Formula & Space group & System & Theory & Result \\
\hline
SnSrS$_3$ & R$\bar{3}$c, rhombohedral & at the lattice parameters of BaSnS$_3$ & LDA (VWN) & calculated band-gap energy 0.34 eV \\
ordered NbRh$_2$Zn$_{0.5}$Hg$_{0.5}$ & Cmmm, orthorhombic & - & MS1 & E$_{form}$ -0.44 eV per atom \\